DFT results

revPBE gives the (001) surface of rock-salt ScN (space group Fm-3m) (6.8 Å film) (remark: doubtful: it includes the strain energy of another functional's geometry) a surface energy σ of 1.05 J m⁻².
PET-MAD-S 1.6 (machine-learned potential) predicts that Cl substituting for Se in ZnSe (space group Imm2) (under -0.75% of biaxial strain in the (110) plane, 1 in 16) has a substitution energy E_sub of 0.17 eV.
GGA-PBEsol predicts that the (11-20) surface of PdTe2 (space group P-3m1) (6.1 Å film) has a surface energy σ of 0.69 J m⁻².
r²SCAN predicts that the point defect V_Zr× in tetragonal ordered Hf₀.₇₅Zr₀.₂₅O₂ (space group #111) (48-atom cell, from the pure elements) has a defect formation enthalpy ΔHf of 14.73 eV.
r²SCAN gives the (100) surface of monoclinic MgGeO₃ (space group #12) (12.4 Å film) an EA of 4.72 eV.
PET-OMAD-S (machine-learned potential) gives the (010) surface of CdAs (space group Pbca) (7.8 Å film) a surface energy σ of 0.52 J m⁻².
HSE gives Cu substituting for Mg in α-MgH2 (space group P42/mnm) (1 in 16) a calculated largest energy gap near the Fermi level of 1.611 eV, a calculated energy gap between occupied and unoccupied states of 1.562 eV, a total spin moment per cell of 1 Bohr magnetons and a max. atomic spin moment ms of 0.484 Bohr magnetons.
PBE+D3(BJ) predicts that the point defect S_Se (site 1 of 4) in orthorhombic NbW₂MoSe₈ (space group #25) (1 in 16) has a substitution energy E_sub of -0.54 eV.
LDA gives the (001) surface of Ag (space group Fm-3m) (8.0 Å film) a nearest-neighbor distance averaged over all atoms of 2.799 Å, a film thickness measured between the outermost atomic centers of 5.926 Å and a minimum nearest-neighbour distance of 2.799 Å.
PBEsol+D3 predicts that a sheet of rhombohedral ordered AlSe₀.₅S₀.₅ (space group #160) (4 layers) (remark: doubtful) has an EA of 4.18 eV.
GGA-PBEsol gives the (101) surface of tetragonal Ce₂BiO₂ (space group #139) (3.8 Å film) a net magnetization of 0.22 μB per atom.
PBE+D3(BJ) gives a sheet of rhombohedral Bi₃Se₄ (space group #166) (1 layer) an E_vac − EF of 4.52 eV.